Calculated properties

Cu2Zn3O5 (I-4m2), temperature: 300 by hybrid DFT (HSE06) (remark: without scattering by spins) -> largest eigenvalue of the κl tensor at 300 K (HSE06 + BTE) 33.55 W/mK, isotropic average of κl at 300 K in the absence of isotopic disorder (HSE06 Boltzmann transport calculation) 28.26 W/mK, κL along a at 300 K (HSE06, BTE) 33.55 W/mK, lattice thermal conductivity κb at 300 K from HSE06 BTE calculations 33.55 W/mK, HSE06 lattice thermal conductivity κ_lat in the c direction at 300 K from the phonon Boltzmann equation 12.70 W/mK
SrGd2ThAs4 (P2/c), (121) surface by DFT (r2SCAN) -> γ_surf 0.67 J/m2
ordered Ge0.75Si0.25O2 (Immm) by DFT (r2SCAN) -> energy of the next band above the CBM at the same k-point, relative to the CBM 2.31 eV, minimum splitting between the top two valence bands near the VBM 0.74 eV, hole effective mass in the lightest direction 1.18 m₀, highest hole effective mass in any crystal direction 1.89 m₀, splitting between the spin-up and spin-down valence band maxima 0.00 eV, vertical energy spacing from the valence band edge to the next band below 0.81 eV
Cd3InAsS3 (P3m1), (11-20) surface by r2SCAN+rVV10 -> γ_surf 0.55 J/m2
PbSiF6 (P2/c) by hybrid DFT (HSE06) -> calculated Eg (direct) 7.76 eV, calculated band-gap energy (incl. SOC) 6.89 eV
AlGe2As (Pmm2) by DFT (r2SCAN) -> shear modulus G 49 GPa, Young's modulus of elasticity 120 GPa
stannite Cu2CdSiTe4 (I-42m), temperature: 300, bands: hse06, carriers: holes, doping: 19 by r2SCAN's bands fitted to HSE06's (with spin-orbit coupling) -> SOC-included HSE06 gap of the input bands 1.09 eV
HfTiCoCu (F-43m) by DFT (r2SCAN) -> r2SCAN full-QHA average linear CTE at 300 K 8.3 ppm/K, fraction of the positive contribution to thermal expansion canceled by modes with negative Grüneisen parameters at 300 K (r2SCAN) 0.00 %, estimated high-temperature thermal pressure coefficient (r2SCAN) 3.52 MPa/K
LiScS2 (P63mc), temperature: 300, grain: 20 by Boltzmann equation in r2SCAN+rVV10 -> r2SCAN BTE lattice thermal conductivity at 300 K, averaged over x, y and z 11.54 W/mK, lattice thermal conductivity along the least conductive direction at 300 K (BTE, r2SCAN) 5.70 W/mK, ratio of largest to smallest principal lattice thermal conductivity at 300 K from the phonon Boltzmann equation at the r²SCAN level 2.54, r2SCAN Boltzmann-equation mean phonon linewidth relative to frequency at 300 K 1.40 %, fractional contribution of intermode tunnelling to κph at T = 300 K from the phonon Boltzmann equation in r2SCAN 1.17 %, orientationally averaged lattice contribution to the thermal conductivity for a crystallite size of 20 nm at 300 K (vdW-corrected r2SCAN) 4.5 W/mK
Rb2MgI4 (P21/m) by r2SCAN+rVV10 -> average volume per atom 44.4 Å³ per atom
Al5Nb3O12 (P-3c1), gap: HSE06, wavelength: 589, thickness: 500 by r2SCAN with independent particles and HSE06's gap, where absorption reaches 1 per μm (remark: by direct transitions alone, 0.10 eV above the indirect gap) -> absorption onset (α = 1 μm⁻¹) 2.66 eV
Zn3Al2As4 (I-42m) by hybrid DFT (HSE06) -> calculated Eg (direct) 1.18 eV, mass per unit volume 4.72 g/cc, signed distance to the hull of all other phases (positive above) 98 meV/atom
CdSbP (P4122) by hybrid DFT (HSE06) -> calculated band-gap energy 0.78 eV
Mg3Bi2 (Ia-3) by hybrid DFT (HSE06) -> calculated band-gap energy 1.02 eV; vs experimental value: Mg3Bi2 (amorphous): optical gap 0.42 eV (film, annealed at 200 K, 40.4 at.% Bi, optical absorption)
GeMoSe4 (P-3m1) by vdW-DF-cx -> formation energy from the elements -0.37 eV atom⁻¹
TiVB2 (Amm2) by DFT (PBEsol) -> ρ(300 K) for 8 nm × 8 nm wire 13.5 μΩ-cm
ordered RbBr0.5Cl2.5 (Pmn21) by r2SCAN+rVV10 -> average volume per atom 29.6 Å³ per atom
Mg3B4O (R-3m), spin-orbit: if heavy by DFT (r2SCAN) -> ρ(300 K) for 8 nm × 8 nm wire (r2SCAN, SOC-corrected where applicable) 22.9 μΩ-cm
HfBeB (P-6m2), spin-orbit: if heavy by the bands' velocities (r2SCAN, with PBEsol's spin-orbit correction) -> plasma frequency (r2SCAN, with any SOC correction) 6.01 eV
Mn4Fe (P213) by DFT (r2SCAN) -> mass per unit volume 6.77 g/cc, signed distance to the hull of all other phases (positive above) 51 meV/atom, cohesive energy 3.47 eV atom⁻¹, density of states at the Fermi level 0.18 per eV per atom
BeTi2B2O8 (I-42m) by r2SCAN+U -> average volume per atom 8.4 Å³ per atom
SrAcGaTiO6 (F-43m) by PBE0, of the electrons alone, at long wavelengths -> birefringence 0.000, optical index n 2.112
AuScO2 (R-3m), temperature: 300 by Boltzmann equation in r2SCAN -> r2SCAN BTE lattice thermal conductivity at 300 K, averaged over x, y and z 17.48 W/mK, lattice thermal conductivity along the least conductive direction at 300 K (r2SCAN) 15.5 W/mK, ratio of largest to smallest principal lattice thermal conductivity at 300 K from the phonon Boltzmann equation at the r²SCAN level 1.39, r2SCAN Boltzmann-equation mean phonon linewidth relative to frequency at 300 K 1.62 %, fractional contribution of intermode tunnelling to κph at T = 300 K from the phonon Boltzmann equation in r2SCAN 0.82 %
Cu2(BF4)F3 (P-1) by r2SCAN+U+rVV10 -> wavenumber of the softest optical phonon 61 cm^-1
CsTa6S8 (P-6) by DFT (PBEsol) -> mass per unit volume 9.13 g/cc, density of states at the Fermi level 0.21 per eV per atom
La2Co3Al9 (Cmcm) by DFT (r2SCAN) -> majority-minus-minority spin polarisation of the current 24 %, ħω_p (minimum over directions) 1.55 eV, largest plasma energy ħω_p along any direction 2.44 eV, resistivity–mean free path product 36.2 10⁻¹⁶ Ω m², resistivity–mean free path product along the most favorable axis 28.1 10⁻¹⁶ Ω m², (ρλ)_max (worst axis) 63.3 10⁻¹⁶ Ω m²
ordered Ge0.5Si0.5Se2 (I-4) by DFT (r2SCAN) -> average volume per atom 27.3 Å³ per atom
TlInSe2 (R-3m), temperature: 600, bands: hse06, carriers: electrons, doping: 19 by AMSET without the carriers' screening of phonons (r2SCAN's bands fitted to HSE06's, with spin-orbit coupling) -> electron mobility at 600 K (AMSET) 56 cm2/V·s, electron drift mobility along the second-best axis at T = 600 K from AMSET 47 cm2/V·s, ratio of POP to total scattering rate for electrons in the pristine crystal at T = 600 K 98 %, electron POP scattering rate at 600 K (undoped crystal) 144.9 per ps, AMSET carrier mobility at an n-type doping level of 10¹⁹ cm⁻³ and T = 600 K 54 cm2/V·s, σ (AMSET, ne = 10¹⁹ cm⁻³, T = 600 K) 88 S/cm
Li6Pd5As(001) slab (C2/m) by DFT (r2SCAN) -> vacuum work function 1.95 eV
NiSiTeO6 (P312) by r2SCAN+U -> total magnetic moment per atom 0.00 μ_B/atom
tetragonal WSi2 by r2SCAN, with independent particles -> thin-film extinction coefficient (k) at λ = 365 nm 2.44, n_film(365 nm) 4.51
Cs4SeCl2 (Cmmm) by DFT (r2SCAN) -> formation energy from the elements -1.76 eV atom⁻¹